- adsorbate-free Rh(111), reacted SiMe3Cl (split into C2H6Si (on Rh), CH3 (on Rh) and Cl (on Rh)), coverage 1.01 per nm²: r²SCAN on r²SCAN+rVV10 geometries (remark: other products may be lower) work function with the adsorbate 4.41 eV